When C₃H₆P₂O₃ (Pmn2₁, No. 31) is calculated with r2SCAN with spin–orbit coupling, the valence spin splitting is 0.00 meV and the conduction spin splitting is 1 meV.

We ran r2SCAN with spin–orbit coupling on Cs₂RbTaPo₄ (I4̄2m, No. 121) and found that its valence spin splitting is 5 meV, its valence spin splitting coefficient α is 0.18 eV Å, its conduction spin splitting is 5 meV and its conduction spin splitting coefficient α is 0.17 eV Å.